Computed values

crystal & space group & case & method & remark & net spin moment of the cell [μB] & largest spin moment on one atom [μB] \\
\hline
AlIn6As7 & P1, no. 1 & Ti_In (site 2 of 6), 1 in every 12 substituted & r2SCAN meta-GGA & doubtful: the moment doesn't fit the electron count, so bands are partly filled on this k-mesh & 0.889 & 0.715 \\
ordered Mg0.5Zn0.5O & Cm, no. 8 & neutral V_Zn (site 1 of 4), 32-atom host supercell & DFT (PBEsol) & - & 2 & 0.409 \\
hafnium trisulphide (HfS3) & - & As_S (4-fold site) in a sheet, x_As = 8.33% & DFT (PBEsol) & doubtful & 0.108 & 0.018 \\
GeSiO4 & C2221 & Al substituting for Si, 1 in 4 & DFT (PBEsol) & - & 1 & 0.152 \\
TiSiC2 & R3m, no. 160 & N_C (next to 1 Si and 3 Ti), 1 in every 14 substituted & r2SCAN meta-GGA & doubtful: the moment doesn't fit the electron count, so bands are partly filled on this k-mesh & 0.770 & 0.082 \\
boron nitride (BN) & Fmm2, no. 42 & C_N, 1 in every 12 substituted & r2SCAN meta-GGA & - & 1 & 0.196 \\
Sn3Si5 & P-43m & neutral Si vacancy (next to 1 Si and 3 Sn), 32-atom cell & DFT (PBE) & doubtful & 0.371 & 0.077 \\
CoMnF4 & Cmm2, no. 35 & neutral Mn_Co, 24-atom host supercell & PBE+rVV10L & - & 1.999 & 4.537 \\